{"formula": "Si(001) with an overlayer of Si₃N₄", "case": "Si atom (bonded to 1 N at 1.80 Å and 3 Si at 2.35 to 2.47 Å; 1.3 Å into the Si from the interface) in a stack", "xc": "HSE06", "remark": "one small model of the interface", "IAO atomic charge of silicon in the electronic ground state [e]": 0.39}